Calculated properties

DFT (PBEsol) predicts that aluminum at the (110) twist boundary (Σ3) of bcc molybdenum (1.19 solute atoms per nm²) (remark: the same calculation in r2SCAN missed its lab check; the solute's site lies off the boundary plane) has a minimum segregation energy over all sites, relative to the most stable bulk Mo site (negative if bound) of 0.05 eV.